Calculated properties

ordered Si$_{2.5}$Ge$_{0.5}$N$_4$ in I$\bar{4}$; DFT-PBEsol; transverse speed of sound in a polycrystal 5.923 km/s; elastic Debye temperature 914.5 K
ordered ScAuSn$_{0.25}$Ge$_{0.75}$ in P$\bar{4}$3m; DFT (r2SCAN); transverse speed of sound in a polycrystal 2.334 km/s; elastic Debye temperature 282.4 K
ordered Sc$_{0.2}$In$_{0.2}$Ga$_{0.2}$Al$_{0.4}$N in Cm; PET-OMat-S (machine-learned potential); transverse speed of sound in a polycrystal 4.066 km/s; elastic Debye temperature 579.9 K
ordered Sn$_{0.5}$Si$_{0.25}$Ge$_{0.25}$O$_2$ in P1; SevenNet-0 (machine-learned potential); transverse speed of sound in a polycrystal 2.033 km/s; elastic Debye temperature 252.3 K
ordered Ca$_3$Si$_{0.5}$Ge$_{0.5}$N in Fm$\bar{3}$m; DFT (r2SCAN); transverse speed of sound in a polycrystal 3.863 km/s; elastic Debye temperature 454.7 K
ordered Hf$_{0.25}$Zr$_{0.5}$Ti$_{0.25}$Si$_{0.75}$Ge$_{0.25}$ in Pm; PET-OMAD-S (machine-learned potential); transverse speed of sound in a polycrystal 3.498 km/s; elastic Debye temperature 451.2 K
Ir$_4$Pt$_2$NiPdSi$_8$ in Cm; PET-OMat-S (machine-learned potential); transverse speed of sound in a polycrystal 2.716 km/s; elastic Debye temperature 370.7 K
ordered Hf$_{1.5}$Zr$_{1.5}$SiO$_8$ in F222; MACE-MPA-0+D3(BJ) (machine-learned potential); transverse speed of sound in a polycrystal 3.494 km/s; elastic Debye temperature 530.7 K